| Compound | Symmetry | System | expt. | Functional | Remark | Result |
|---|---|---|---|---|---|---|
| Ag3AsS4 | Pmn2_1, #31 | Br replacing S (BrS) (site 1 of 3), 1 in 16 | - | r2SCAN | - | substitution energy -0.08 eV |
| Pd2Au6Al | C2/m | (100) surface, 14.1 Å film | - | HSE06 | doubtful: it includes the strain energy of another functional's geometry | surface energy 0.95 J/m² |
| Ag3AuCu2Ga4 | Amm2, #38 | - | - | r2SCAN | - | formation energy 0.01 eV per atom |
| Cs2BaZnCdS4 | Cm, #8 | - | - | r2SCAN | - | volume 31.4 Å³ per atom |
| cassiterite (SnO2) | - | (1 0 1) facet, 8.0 Å film | SnO2 (P42/mnm): band gap 3.6 eV (n-type) | HSE12 | - | calculated smallest direct gap 2.707 eV |
| CaLaPTe | R3m, #160 | neutral La vacancy defect (VLa), 28-atom cell | - | PBEsol+SOC | doubtful: the moment doesn't fit the electron count, so bands are partly filled on this k-mesh | net spin moment of the cell 2.064 μB; largest spin moment on one atom 0.180 μB; largest orbital moment on one atom, in size 0.009 μB |
| ordered Mg0.5Zn0.5Sc(1 1 0) slab | P4mm, #99 | 11.1 Å film | - | AM05 | - | density of states within about 0.2 eV of the Fermi level 1.187 states/eV per atom |
| MAX-phase Mo2GaC | - | Co replacing Mo (CoMo), 1 in 16 | - | r2SCAN | - | substitution energy 0.75 eV |
| CdSiAs2 | P-4m2, #115 | In replacing Si (InSi), 1 in 8 | - | LDA | doubtful: it includes the strain energy of another functional's geometry | substitution energy -0.50 eV |
| V2Ga3Si | Fdd2, #43 | - | - | MACE-MPA-0 (machine-learned potential) | - | shear modulus (Hill average) 50.66 GPa; Young's modulus (Hill average) 123.7 GPa; highest zone-centre vibration of the computed cell 308.6 cm⁻¹; Poisson's ratio (Hill average) 0.221; longitudinal speed of sound in a polycrystal 4.976 km/s; transverse speed of sound in a polycrystal 2.977 km/s |
| Ta5Cu4Ge4 | I4/m | - | - | PET-OMat-S (machine-learned potential) | - | lowest optical phonon at the zone centre (negative if imaginary) 79.93 cm⁻¹ |
| Zr2TiGeO8 | I-4, #82 | neutral Zr self-interstitial (Zr_i), 24-atom cell | - | HSE06 | - | calculated gap between filled and empty levels 1.827 eV; net spin moment of the cell 0.000 μB |